Simulation summary

α-cristobalite SiO₂(101) slab bearing 4.9 single silanols (≡Si-OH) per square nanometer of surface, band of the O-H stretch of OH bonded to Si (one mode per cell) at the reacting site after the step O-HfCl3* + H2 → O-HfHCl2* + HCl (earlier: HfCl4 binds at O-H and loses Cl as HCl), cell area 1.6 nm²; r²SCAN+rVV10 (remark: not checked against measurements; the product may have lower forms); IR intensity per cell with the field normal to the surface 57 km/mol